Calculated properties

tetragonal Mg2ZnCdSe4 (I-4, #82)
functional: r2SCAN meta-GGA
enthalpy of formation: -1.1 eV per atom

tetragonal Ca6MgCd3Ga2 (I4mm, #107)
functional: optB86b-vdW
remark: doubtful: it includes the strain energy of another functional's geometry
enthalpy of formation: -0.4 eV per atom

tetragonal NiCuAl2 (P4/mmm, #123)
functional: BEEF-vdW
enthalpy of formation: -0.4 eV per atom

tetragonal Sc2Zr2Cu (I4/mmm, #139)
functional: TM
remark: doubtful: it includes the strain energy of another functional's geometry
enthalpy of formation: -0.1 eV per atom

Ga7NAs6 (R3m)
functional: r²SCAN+SOC
remark: doubtful: it includes the strain energy of another functional's geometry
enthalpy of formation: -0.3 eV per atom

HfPt2O6 (P-31m)
functional: RPA@r²SCAN
enthalpy of formation: -1.5 eV per atom

trigonal CoNiCuSn2 (P3m1, #156)
functional: AM05
enthalpy of formation: -0.1 eV per atom

RbCo2P2 (I4/mmm)
functional: BLYP
enthalpy of formation: -0.6 eV per atom

LiGaSn2O6 (R3)
functional: DFT-LDA
remark: doubtful: it includes the strain energy of another functional's geometry
enthalpy of formation: -2.1 eV per atom

tetragonal Nb7Au (P4/mmm, #123)
functional: PET-OMAD-S (machine-learned potential)
enthalpy of formation: -0.1 eV per atom

orthorhombic MoRuRhPt (Pmmm, #47)
functional: r2SCAN meta-GGA
enthalpy of formation: -0.2 eV per atom

NiTaP2 (P63/mmc)
functional: vdW-DF2
enthalpy of formation: -0.5 eV per atom